Formula & Space group & Theory & Result \\
\hline
RbLiB2O4 & P2_1 & r2SCAN meta-GGA & mass density 2.88 g/cm3; decomposition energy ΔEd (compound minus competing phases) 52 meV atom⁻¹; E_coh per atom 5.71 eV atom⁻¹ \\
MgAgGa & Pnma & r2SCAN meta-GGA & mass density 6.20 g/cm3; decomposition energy ΔEd (compound minus competing phases) 18 meV atom⁻¹; E_coh per atom 2.61 eV atom⁻¹; N(EF) 0.24 per eV per atom \\
K2CrS2 & Ibam & DFT (PBE) & mass density 2.41 g/cm3; decomposition energy ΔEd (compound minus competing phases) 72 meV atom⁻¹; E_coh per atom 3.28 eV atom⁻¹ \\
La2ZrO2N2 & I4/mmm & r2SCAN meta-GGA & mass density 6.42 g/cm3; decomposition energy ΔEd (compound minus competing phases) 112 meV atom⁻¹; E_coh per atom 6.68 eV atom⁻¹ \\